Calculated properties

Tris(dimethylamino)silane adsorbed on a full inhibitor layer of (dimethylamino)trimethylsilane (bound by SiMe3(NMe2) + H* → SiC3H9* + C2H7N; 2.8 per nm²) on amorphous SiO2 with 4.1 OH per nm² (1.45 nm² cell) was studied in transition-state theory on ωB97M-V//r2SCAN+rVV10 (remark: not checked against measurements; one patch of a glass that a learned potential made; the slab has a lower form; with estimated vibrations), where its log10 of the rate constant for non-dissociative desorption in s⁻¹ at 150 °C equals 11.0 and its log10 of the rate constant for non-dissociative desorption in s⁻¹ at 250 °C equals 12.4.